Computed values

With DD-PBE0 on HSE06 geometries, we obtain for the v_O–Si_Zr pair in m-ZrO2 (charge -1, spin 1/2, on the O site with 3 Zr at a mean 2.09 Å, about C1 symmetry, nucleus: Zr with 6 O at 2.03 to 2.20 Å, 3.45 Å from the atom with the most spin) (remark: the isotropic part lacks core polarization) a b(⁹¹Zr) (axial hf coupling, A∥ = a + 2b) of -2.22 MHz. With DD-PBE0 on HSE06 geometries, we obtain for Mg on Hf's site next to Si on Hf's site in HfZrO4 [Pc] (polar orthorhombic phase, Hf and Zr in alternate (001) planes, charge -1, spin 1/2, about C1 symmetry, nucleus: Zr with 7 O at 2.10 to 2.22 Å, 2.15 Å from the atom with the most spin) (remark: this charge is never the stable one; the isotropic part lacks core polarization) a b(⁹¹Zr) (axial hf coupling, A∥ = a + 2b) of -0.53 MHz.